Simulation summary

When a vacancy of Si next to interstitial O in diamond cubic Si (space group Fd-3m) (in its lowest form at each charge) is calculated with DD-r2SCAN, the Ω_rel for q = +1 with EF at the valence-band maximum is -4.8 Å3, the relaxation volume for q = +1, EF at the CBM is -7.5 Å3, the biaxial strain coefficient of the defect formation energy ((001) plane, tensile positive), lowest value over all orientations, charge state +1, Fermi energy at the valence-band edge is -17 meV/%, the maximum dE_f/dε over defect orientations for biaxial tensile strain in the (001) plane, q = +1, EF at the VBM is 147 meV/%, the strain derivative of the defect formation energy for uniaxial stress along [110] (tensile strain positive), charge state +1, EF at the VBM, minimum over defect orientations is -8 meV/% and the max. dE_f/dε over orientations (uniaxial stress ∥ [110], tensile ε > 0, q = +1, EF = E_VBM) is 126 meV/%.

We ran rev-vdW-DF2 on CO(ads) on Ir(211) and found that its nearest surface Ir distance from adsorbate C is 1.86 Å and its adsorbate C–O bond length is 1.16 Å.

When gaseous HfCl(NMe2) (name: chloro(dimethylamido)hafnium) is calculated with r2SCAN-D4//ωB97X-D3(BJ) (remark: not checked against measurements), the E(neutral) − E(anion) at the anion's equilibrium geometry is 0.80 eV.

When the Al-N pair (Al on Mo's site and interstitial N) in molybdenum (Mo) (space group Im-3m) (108-site supercell, 2.37 Å apart, sharing 2 host neighbours, N beside 5 Mo) is calculated with RPBE on rescaled r2SCAN geometries (remark: not checked against measurements; the interaction reaches far, so further shells and periodic images may matter), the binding energy (positive for attraction) is -0.084 eV.